First-principles data

| compound | symmetry | system | theory | remark | result | experiment |
|---|---|---|---|---|---|---|
| Cd2HgTe3 | Imm2 | - | GGA-PBEsol | without LO-TO splitting | ω_max(Γ) 153 cm⁻¹ | - |
| SrScAgSe3 | Cmcm | - | r²SCAN | - | static εr 27.2 | - |
| La2PTe | P4/mmm | - | r²SCAN | - | (ρλ)_ab 20.91 10⁻¹⁶ Ω m²; ρλ along the c-axis 22.67 10⁻¹⁶ Ω m² | - |
| K2AgIrCl6 | P-3m1 | +0.5% uniaxial strain along [1-100] | Hartree-Fock | without LO-TO splitting | ω_max(Γ) 316 cm⁻¹ | - |
| AgSnGaF6 | P312 | - | DD-r2SCANH | - | calculated Eg 5.87 eV | - |
| Sn2SiS2Se4 | P3m1 | - | HISS | - | calculated Eg 1.05 eV | - |
| Zr2Zn2AlIn3 | Fmmm | - | PET-OMat-S (machine-learned potential) | - | volume 19.7 A^3/atom | - |
| Fe3GaSi2 | P6/mmm | - | PBEsol+DMFT | - | largest screened d-shell local moment in the paramagnetic phase 1.050 Bohr magnetons; largest equal-time local magnetic moment of any d shell 1.922 Bohr magnetons; quasiparticle mass renormalization 2.712 | - |
| HfTa2W3 | Amm2 | - | r²SCAN | - | theoretical density 17.48 g/cm3; average distance from each atom to its closest neighbor 2.755 angstrom; cell parameter a 3.230 angstrom; unit-cell edge length b 4.661 angstrom; unit cell dimension c 13.78 angstrom; mean Hf-site bond distance (CN = 14) 3.033 angstrom | - |
| ScAl2N3 | Immm | - | HSE06 | - | calculated smallest valence-to-conduction band gap at the same k-point 3.590 eV | - |
| 8H-SiC | P6_3mc | +1.5% uniaxial strain along [1-100] | GGA-PBEsol | - | lowest optical-branch frequency at the BZ center (negative for an imaginary mode) 108.4 cm⁻¹; direction-averaged optical dielectric constant 7.193; long-wavelength refractive index n∞ averaged over polarisation directions 2.682 | unstrained SiC (2H, P63mc): refractive index 2.6686 (at 500 nm); unstrained SiC (phase not stated): electronic permittivity 6.7 (table mostly at 300 K) |
| BaLaIr | P3m1 | - | GGA-PBEsol | - | product of resistivity and electron mean free path, averaged over directions 36.08 10⁻¹⁶ Ω m²; (ρλ)_ab 32.15 10⁻¹⁶ Ω m²; ρλ along the c-axis 47.76 10⁻¹⁶ Ω m²; ν_VRH 0.317; polycrystalline longitudinal elastic wave velocity vl 2.198 km s⁻¹; transverse wave speed cT in a polycrystalline solid 1.138 km s⁻¹ | - |
| Fe2CoSn3 | Cmmm | - | PBEsol+DMFT | - | largest screened d-shell local moment in the paramagnetic phase 1.587 Bohr magnetons; largest equal-time local magnetic moment of any d shell 2.198 Bohr magnetons; quasiparticle mass renormalization 3.443 | - |
| Ga2Al3As5 | C2 | - | r²SCAN | without LO-TO splitting | ω_max(Γ) 360 cm⁻¹ | - |
| AgNb3O8 | C2/c | - | r2SCAN+D3(BJ) | - | enthalpy of formation -2.56 eV per atom | - |
| NbWTiC3 | Amm2 | - | HISS | - | volume 10.7 A^3/atom | - |
| ZrCuGe | P63/mmc | - | GGA-PBEsol | - | electronic DOS in a window of about ±0.2 eV centered on the Fermi energy 0.385 states/eV per atom; arithmetic mean of the Voigt and Reuss shear moduli 74.67 GPa; isotropic Young's modulus in the Voigt–Reuss–Hill (VRH) scheme 190.8 GPa; elastic modulus C11 279.4 GPa; elastic modulus C12 83.53 GPa; elastic modulus C13 117.5 GPa | - |
| VFeF6 | R-3 | -1% biaxial strain in the (0001) plane | MS-PBEl | - | magnetization M 0.38 μ_B/atom | - |
| LaSiAl3 | I4mm | - | PET-MAD-S 1.6 (machine-learned potential) | - | arithmetic mean of the Voigt and Reuss shear moduli 32.95 GPa; isotropic Young's modulus in the Voigt–Reuss–Hill (VRH) scheme 87.55 GPa; elastic modulus C11 125.7 GPa; elastic modulus C12 68.48 GPa; elastic modulus C13 61.09 GPa; elastic modulus C33 133.0 GPa | - |
| HfPbGe2O8 | C2/m | - | r2SCAN-L | - | volume 11.4 A^3/atom | - |
| Te2Se | R3m | - | r2SCAN+D3(BJ) | - | lowest optical-branch frequency at the BZ center (negative for an imaginary mode) 79.38 cm⁻¹; isotropic average of the lattice thermal conductivity tensor at 300 K 2.193 W/(m·K); lattice thermal conductivity perpendicular to the c axis at 300 K 2.872 W/(m·K); κL along the c axis at 300 K 0.836 W/(m·K); orientation-averaged phonon thermal conductivity at 300 K for isotopically pure material 2.204 W/(m·K) | - |
| GeSi5 | I-4m2 | -3% uniaxial strain along [110] | LAK | - | calculated Eg 0.68 eV | - |
| LaNi2Ga | R-3m | - | vdW-DF2 | - | electronic DOS in a window of about ±0.2 eV centered on the Fermi energy 0.698 states/eV per atom; Fermi velocity averaged over the Fermi surface 4.180 10⁵ m/s | - |
| YCu4Zn2 | I4/mmm | - | r²SCAN | - | lowest optical-branch frequency at the BZ center (negative for an imaginary mode) 101.8 cm⁻¹ | - |
| NaOsO3 | R-3c | - | HSE06 | - | volume 10.9 A^3/atom | - |
| Li2ThSnSe4 | P2/m | - | PET-OMat-S+D3(BJ) (machine-learned potential) | - | volume 23.7 A^3/atom | - |
| Mg2CdZnO4 | Cm | - | MACE-MPA-0 (machine-learned potential) | - | enthalpy of formation -2.04 eV per atom | - |
| MoNbS2Se2 | Amm2 | - | HSE06+D3(BJ) | - | volume 18.5 A^3/atom | - |
| TiNbS | P4/nmm | - | rev-vdW-DF2 | - | electronic DOS in a window of about ±0.4 eV centered on the Fermi energy 0.661 states/eV per atom | - |
| Au2Ga2Sn | P-3m1 | - | PET-OMat-S (machine-learned potential) | - | lowest optical-branch frequency at the BZ center (negative for an imaginary mode) 35.40 cm⁻¹ | - |
| LiIrTe2 | R-3m | - | GGA-PBEsol | - | enthalpy of formation -0.40 eV per atom | - |
| HgZnCdSe3 | Cc | - | BEEF-vdW | - | volume 28.6 A^3/atom | - |